| Crystal | Symmetry | Case | Functional | Lattice thermal conductivity within one 100 nm grain (a) [W/(m K)] | Lattice thermal conductivity within one 100 nm grain (b) [W/(m K)] | Lattice thermal conductivity within one 100 nm grain (c) [W/(m K)] |
|---|---|---|---|---|---|---|
| orthorhombic NdCrS3 | Pnma, #62 | 600 K | DFT-r2SCAN | 1.3 | 3.2 | 1.5 |
| orthorhombic SrCaSn | Pnma, #62 | 300 K | DFT-r2SCAN | 1.4 | 1.7 | 1.5 |